Calculated properties

Formula  Case  Functional  Remark  Conduction band offset (HfSe2's edge minus the polar layer's) [eV]  Conduction band edge of HfSe2 relative to the vacuum below the polar layer [eV]
single-layer HfSe2 stacked on polar single-layer CuBiP2Se6  √3×√3 on 1×1 cells, rotated by 30°, the polar layer strained to fit, the polar layer's dipole towards HfSe2, which lies on its side with the Cu  optB86b-vdW  not checked against measurements  -0.825  -5.347